| Formula | Space group | Method | Result |
|---|---|---|---|
| K₆MnF₈ | Fm-3m | r2SCAN+U | E_form -2.96 eV/atom |
| In₂Se₅ | C2/m | r²SCAN | r2SCAN high-frequency relative permittivity 9.37 |
| Li4EuIn | F-43m | r²SCAN | net spin moment 0.00 μB/atom |
| indium tellurate | P321 | r²SCAN | modulus of elasticity in shear 68 GPa; E-modulus 180 GPa |